{"formula": "MgCd2Te3", "sg": "Cc, #9", "xc": "r²SCAN+rVV10", "formation energy per atom [eV/atom]": -0.69}
{"formula": "In4Se3", "sg": "Pnnm, #58", "measured": "band gap 0.65 eV (approximate)", "xc": "r²SCAN+rVV10", "calculated smallest direct gap [eV]": 0.43}
{"formula": "TlY2Cl7", "sg": "P2_1/c, #14", "xc": "r²SCAN+rVV10", "shear modulus G [GPa]": 9, "elastic modulus [GPa]": 24}
{"formula": "Tl2Ba2Cu3F12", "sg": "Pn-3, #201", "xc": "a learned potential, on slabs that it relaxed and DFT didn't", "Wulff-averaged surface energy from slabs optimized by a machine learning interatomic potential without DFT relaxation [J m⁻²]": 0.39, "area fraction of the dominant facet family in the Wulff shape (MLIP-relaxed slabs, no DFT relaxation) [%]": 51, "Wulff shape flatness (MLIP-relaxed slabs, no DFT relaxation)": 1, "Wulff shape elongation (MLIP-relaxed slabs, no DFT relaxation)": 1, "sphericity Ψ of the Wulff construction from slabs optimized with a machine-learned interatomic potential and not with DFT": 0.94}